First-principles data

| Compound | Space group | Case | Method | Remark | Result | expt. |
|---|---|---|---|---|---|---|
| CoNiSi (001) surface | Pnma | 7.0 Å thick | DFT-LDA | - | WF 4.80 eV | - |
| CrPtPd6 | P4/mmm | neutral Pd vacancy (site 1 of 2), 32-atom cell | r²SCAN | - | mean outward displacement of first-shell atoms from the defect site -0.055 angstrom; displacement d_max of the most displaced host atom 0.065 angstrom | - |
| ZrO2 | C2/m | (010) surface, 11.8 Å film | r2SCAN+D3(BJ)-ATM | - | surface energy γ 1.57 J m-2 | ZrO2 (monoclinic, P21/c): mean surface energy 1.9 J/m² (surface enthalpy, derived from experimental data) |
| Rb2Ag4S3 | C2/m | Br atom occupying a S lattice site (site 3 of 3), 1 of 12 replaced | SG4 | doubtful: it includes the strain energy of another functional's geometry | energy of substitution -0.05 eV | - |
| Nb2PdAl3 | P6_3/mmc | - | GGA-PBEsol | - | formation energy per atom -0.58 eV per atom | - |
| Sn2TiPtS4Te4 | Cm | - | r²SCAN | - | average DOS within approximately ±0.4 eV of the Fermi level 0.279 states/eV per atom; ΔE_mix vs. Imm2 SnPtS2Te2 and Imm2 SnTiS2Te2 3.823 meV atom⁻¹ | - |
| zinc-blende indium phosphide (110) surface | - | 18.7 Å thick | mBEEF | doubtful: it includes the strain energy of another functional's geometry | surface energy γ 0.66 J m-2 | surface energy 0.86 J/m² (single crystal, (110) face, indentation bend fracture) |
| MgCu5 | C2/m | - | PET-MAD-S 1.6 (machine-learned potential) | - | volume 12.5 Å³ per atom | - |
| Cr4N | Fdd2 | - | PET-OMat-S (machine-learned potential) | - | lowest zone-center optical phonon frequency (negative if imaginary) 86.16 cm-1 | - |
| tin disulfide (SnS2) | R-3m | sheet, 3-layer-thick film | r2SCAN+D3(BJ) | - | valence band maximum below the vacuum level 7.05 eV | SnS2 (P-3m1): ionisation energy 6.44 eV (single crystal, 300 K, slight surface contamination, possible band bending, XPS) |
| CdZn2S2Se | Cm | - | HISS | - | calculated widest gap in the density of states around E_F 2.773 eV; calculated occupied-unoccupied gap 2.773 eV | - |
| anorpiment (arsenic(III) sulfide) | - | - | B3LYP | - | calculated widest gap in the density of states around E_F 2.938 eV; calculated occupied-unoccupied gap 2.938 eV | As2S3 (amorphous): optical gap 2.4 eV (optical absorption and photoconductivity) |